Simulation summary

With HSE06, we obtain for the (100) surface of LaPt3Sb (I4mm) (8.3 Å film) a calculated electronic band gap of 0.00 eV.
With SevenNet-0 (machine-learned potential), we obtain for neutral hydrogen in an interstitial position in Sc₈As₃Te₃Se (R-3m, no. 166) (pure-element reservoirs, 30-atom supercell) a formation energy of -1.18 eV.
Calculations on La₃GeS₂ (P-3m1, no. 164) with PBEsol yield a ΔEf of -1.75 eV atom⁻¹.
With HSE06, we obtain for the (10-10) surface of AgCrTe₂ (R-3m, no. 166) (5.7 Å thick film) a WF of 5.17 eV.
Calculations on CsPdBr₃ (C2/m, no. 12) with mBEEF (remark: doubtful: it includes the strain energy of another functional's geometry) yield a ΔEf of -1.20 eV atom⁻¹.
With rev-vdW-DF2, we obtain for ordered HfSe₁.₅Te₀.₅ (Pm, no. 6) a calculated HOMO-LUMO energy gap ΔEHL of 0.000 eV.
Calculations on a vanadium dopant on a zirconium site in ordered Zr₀.₅Ti₀.₅Se₂ (P2/m, no. 10) (site fraction 1/4) with r2SCAN+rVV10 (remark: doubtful: it includes the strain energy of another functional's geometry) yield a substitutional energy of 2.37 eV.
With LDA, we obtain for the (100) surface of CaBiO₂I (I4mm, no. 107) (8.0 Å thick film) an electron affinity (EA) of 3.43 eV.
With PBEsol, we obtain for Sb substituting for Te (site 1 of 2) in MgCu2SiSTe3 (Cm) (1 in 12) a calculated maximum gap around the Fermi energy of 0.769 eV and a calculated HOMO-LUMO energy gap ΔEHL of 0.000 eV.
With PET-OMat-S (machine-learned potential), we obtain for SrAu₂ZnGa (F222, no. 22) a volume of 22.3 Å^3/atom.
With r²SCAN, we obtain for the (010) surface of Zr2S3 (C2/m) (21.4 Å film) a DOS within ~0.2 eV of EF of 0.368 states/eV per atom.
With HSEsol, we obtain for the (110) surface of MgZrIrAl (F-43m, no. 216) (6.8 Å thick film) (remark: doubtful: it includes the strain energy of another functional's geometry) a surface energy per unit area of 1.88 J/m2.